Simulation summary

Compound & Symmetry & System & Functional & Remark & Result \\
\hline
NiSi & Pmmn & r2SCAN-relaxed structure, a < b < c & HSE06 & - & ballistic conductance per unit area across the (111) plane 0.542 ×10¹⁵ S/m² \\
SiMe3(NMe2) adsorbed on bare rutile SnO2(110) & - & adsorbed as the whole molecule, 0.78 per square nanometre & r2SCAN+rVV10 & at best metastable, as a reacted form is lower in r2SCAN+rVV10 & shortest adsorbate–surface N–Sn distance 2.47 Å; maximum change in Si–N bond length upon adsorption 0.122 Å; maximum change in C–N bond length upon adsorption 0.046 Å; maximum change in Si–C bond length upon adsorption -0.019 Å \\
amorphous TiO2 network & - & one H2 molecule, guest in the most stable position of one cell, its centre 2.33 Å from the nearest atom of the empty glass, nearest guest–host pair H–O at 2.35 Å & r2SCAN+rVV10 & not checked against measurements; a learned potential made the glass & incorporation energy E_inc (free-gas reference, negative means bound) 0.18 eV; ZPE correction to the solution energy 0.12 eV \\
w-AlN:Sc with Sc at 25% of cation sites & - & (0001) monodomain film, in-plane biaxial strain +2%, a single quasi-random Al36Sc12N48 configuration & r2SCAN & not checked against measurements & stiffness tensor element c11 309 GPa; stiffness tensor element c12 128 GPa; stiffness tensor element c13 123 GPa; stiffness tensor element c33 202 GPa; stiffness tensor element c44 119 GPa \\
isolated neutral O–Ag atom pair & - & lowest potential curve found, separated-atom asymptote set to zero & scalar-relativistic ωB97M-V & not checked against measurements & interaction potential at an internuclear distance of 0.5 Å 759.8 eV; interaction potential at an internuclear distance of 0.6 Å 412.8 eV; interaction potential at an internuclear distance of 0.7 Å 232.5 eV; interaction potential at an internuclear distance of 0.8 Å 136.6 eV; interaction potential at an internuclear distance of 0.9 Å 82.53 eV; interaction potential at an internuclear distance of 1 Å 50.25 eV \\
amorphous In-Ga-Zn oxide (In:Ga:Zn = 1:1:4) & - & O atom (bonded to 1 In and 3 Zn; 3.05 Å from the defect) at an O vacancy holding one H (charge -1; as H on metal; the missing O was bonded to 4 Zn; nearest metals Zn at 1.9 Å, Zn at 2.1 Å, Zn at 2.1 Å, Zn at 2.8 Å and Zn at 3.0 Å) & r2SCAN & such values missed their lab check; a learned potential made the glass; it may ionize in a larger cell; metals trap two of the electrons, and in HSE06 such forms are almost never as stable as charge +1; the sign means little, as η is near 1 & ¹⁷O quadrupolar coupling constant C_Q -3.66 MHz; asymmetry parameter η of the electric field gradient tensor 0.93 \\
one F atom replacing one O atom in amorphous In-Ga-Zn oxide (In:Ga:Zn atomic ratio 1:2:1) & - & O site, original bond lengths 1.86 Å (Ga), 2.06 Å (In), 2.16 Å (In) & DD-PBE0 & a learned potential made the glass; not checked against measurements; one site in one model; may include the glass's own relaxation; the ion has left its site, so it's more like an interstitial near a neutral vacancy & transition level (+/−) below E_c 0.18 eV \\
polar orthorhombic (Pca21) Hf0.5Zr0.5O2 with S on 3.12% of the anion sites & - & zero external stress, one Hf16Zr16O62S2 SQS supercell, one domain, index 1 for the long axis and 3 for the polar axis, pointing along P relative to fluorite & PBEsol & not checked against measurements & stress-form piezoelectric constant (e33) -1.46 C/m²; stress-form piezoelectric constant (e31) -1.33 C/m²; stress-form piezoelectric constant (e32) -1.57 C/m²; stress-form piezoelectric constant (e15) -0.21 C/m²; stress-form piezoelectric constant (e24) 0.73 C/m² \\
Os & P63/mmc & vacancy-mediated migration of silicon, on the Os sublattice, in a pair with one Os vacancy & r2SCAN & - & net atomic charge of Si from Bader analysis, lowest-energy state 0.57 e; magnetic moment of Si in the lowest-energy state 0.0 Bohr magnetons; ground-state relaxation volume -5.2 Å^3; shortest Si-Os distance in the lowest-energy state 2.63 Å \\
F-43m phase of GaAs with Si-for-As substitution at 6.25% of the As positions (doping level 1.4×10²¹ cm⁻³) & - & periodically repeated neutral dopants, lattice constants fixed at the undoped r2SCAN values & r2SCAN & - & direction-averaged linear strain of the lattice at zero stress -0.071 %; (Δa/a)/N_dopant -0.51 Å^3 \\
amorphous form of InGaZnO4 & - & O atom (bonded to 1 In, 1 Ga and 1 Zn; 3.02 Å from the defect) at an O vacancy (charge 0; the missing O was bonded to 1 In and 3 Zn; nearest metals Zn at 1.7 Å, Zn at 1.9 Å, In at 2.0 Å, Zn at 2.5 Å and Ga at 3.5 Å) & r2SCAN & such values missed their lab check; a learned potential made the glass; it may ionize in a larger cell; the sign means little, as η is near 1 & ¹⁷O quadrupolar coupling constant C_Q 5.30 MHz; asymmetry parameter η of the electric field gradient tensor 0.97 \\
β-Si3N4(0001) (NH2: 6.0 nm⁻², NH: 6.0 nm⁻²) & - & etch step (*N)2(*NH)Si(OH) + H2O(g) → (*N)2Si(OH)2···*NH2 (H2O adding across the Si-N back bond (to *NH), with a neighbouring group of the surface as the proton's relay), cell area 1.50 nm² & r2SCAN+rVV10 & charges from the smooth valence density & transition-state Bader charge summed over all atoms of the incoming gas -0.28 e; net charge of the gas-derived atoms from Bader analysis of the adsorbed product state -0.35 e \\
gas-phase reaction HF + SiH(NH2)3 → H2 + SiF(NH2)3 & - & second reactant: a molecular model of a hydride on nitride; surface modeled: silicon nitride & transition-state theory with Eckart tunneling on PW6B95-D3(BJ)//ωB97X-D3(BJ) & not checked against measurements & log10 of the bimolecular rate constant in cm³/(molecule·s) at 100 °C (high-pressure limit) -24.7; log10 of the bimolecular rate constant in cm³/(molecule·s) at 200 °C (high-pressure limit) -22.4; log10 of the bimolecular rate constant in cm³/(molecule·s) at 300 °C (high-pressure limit) -20.9; log10 of the bimolecular rate constant in cm³/(molecule·s) at 400 °C (high-pressure limit) -19.8 \\
polar Pca2₁ phase of ZrO2 with 3.12 cat.% Ba and compensating vacancies on 1.56% of O sites & - & epitaxially strained to the (001) plane of the polar phase at +1% biaxial strain, in its own lowest-energy orientation, single Zr31BaO63 SQS & r2SCAN+rVV10 & - & crystal volume per cation-sublattice site 34.45 Å^3; average biaxial film stress σ_f (compressive negative) 1.8 GPa \\
wurtzite GaN & P63mc & molybdenum interstitial defect (Mo_i), spin magnetic moments of 0 and 1 μB in charge states +4 and +3, respectively, metastable in charge state +3 & HSE06 & such values missed their lab check & Franck–Condon energy E_FC in final charge state +4, from the ground-state geometry of initial charge state +3 0.90 eV; electron–phonon coupling strength (Huang–Rhys factor) in charge state +4, from the geometry of charge state +3 29; ħΩ (charge +4, +4/+3 configuration coordinate) 28 meV; Franck–Condon energy E_FC in final charge state +3, from the ground-state geometry of initial charge state +4 0.99 eV; electron–phonon coupling strength (Huang–Rhys factor) in charge state +3, from the geometry of charge state +4 33; ħΩ (charge +3, +4/+3 configuration coordinate) 27 meV \\
gas-phase reaction TiCl3(OH) → TiCl2(OH) + Cl & - & - & ωB97M(2)//PBE0-D3(BJ) & - & BDE_298 381.0 kJ/mol \\